Formula; Symmetry; Functional; Result; observed
CdZn4Te5; I-4; r²SCAN+rVV10; "density 5.74 g/cm³; energy above competing phases 4 meV/atom; cohesive energy 2.58 eV/atom"; -
Gd3CuO6; P-1; r2SCAN; "density 7.85 g/cm³; energy above competing phases 14 meV/atom; cohesive energy 6.27 eV/atom"; -
SnO2; Pbcn; r2SCAN; "density 6.95 g/cm³; energy above competing phases 11 meV/atom; cohesive energy 4.84 eV/atom"; "SnO2 (P42/mnm): cohesive energy 4.76 eV per atom (heats of formation); SnO2 (tetragonal, P42/mnm): density 7 g/cm³"
AgCuZnSiTe4; #82; r2SCAN; "density 5.71 g/cm³; energy above competing phases 25 meV/atom; cohesive energy 2.96 eV/atom"; -
CaSc2Te4; C2/m; r²SCAN+rVV10; "density 4.81 g/cm³; energy above competing phases 16 meV/atom; cohesive energy 4.52 eV/atom"; -
Ag2ZnSnTeSe3; Cm; r²SCAN+rVV10; "density 5.83 g/cm³; energy above competing phases 62 meV/atom; cohesive energy 3.10 eV/atom"; -
MgCd3Te4; #215; r²SCAN+rVV10; "density 5.27 g/cm³; energy above competing phases 2 meV/atom; cohesive energy 2.61 eV/atom"; -
Ho8Cr7SbO32; #23; r²SCAN+U; "density 6.10 g/cm³; energy above competing phases 26 meV/atom"; -